Calculated properties

1. Nb$_2$CoGaS$_2$ in Pm, monoclinic: DFT (PBE) D(E) averaged from about 0.2 eV below to about 0.2 eV above E$_F$ 0.427 states/eV per atom
2. Ti$_2$Cr$_2$AlN$_3$ in P6$_3$mc, hexagonal: DFT (PBE) volume 10.9 Å³/atom
3. TiS2, sheet, on the lattice of SnS2: rev-vdW-DF2 calculated band gap E$_g$ 0.64 eV
4. CoAuRuAl in Pmmm, orthorhombic, at 9 gigapascals: DFT (PBE) magnetization M 0.57 μB/atom